Computed values

Formula & Symmetry & System & Method & Remark & a$_{iso}$(¹¹B) [MHz] & Dipolar hyperfine coupling T of ¹¹B (A∥ = a$_{iso}$ + 2T) [MHz] \\
\hline
cubic boron nitride & F$\bar{4}$3m & $\mathrm{Fe_{B}}$, charge 0, spin 5/2, about Td symmetry, nucleus: B with 4 N at 1.56 Å, 3.61 Å from the atom with the most spin, mean of 6 alike & r2SCAN on HSE06 geometries & in a test radical the isotropic part was over 25% off the all-electron value & -0.05 & 0.52 \\